Computed values

We ran RPBE on rescaled rev-vdW-DF2 geometries on O in-diffusion at Sc-terminated ScSi(010) (c shortest, b longest axis, 1.7 O nm⁻², surface minimum → subsurface minimum no more than 2.15 Å deep) (remark: not checked against measurements; run without spin, though it may be magnetic) and found that its overall barrier (without zero-point energy) is 2.43 eV.
When wet-etch cleavage of the Hf–O bond of Hf(OH)₃–OZr(OH)₃ (doped/mixed HfO₂ cluster model) by OH⁻(aq) (extra explicit H2O: 3, etchant: 1 mol/L, reaction type: hydrolysis) is calculated with B3LYP-D4/C-PCM (remark: this method missed its lab check; the metal has fewer neighbors than in many solids, so may react far more easily than its film; the metal may hold too few waters; ωB97M-V's barriers on metals are below measured ones; forms with a further bridge, which can be much lower, were left out), the Gibbs energy rise at 25 °C (between the two points that set ωB97M-V's barrier) is 51.8 kJ/mol.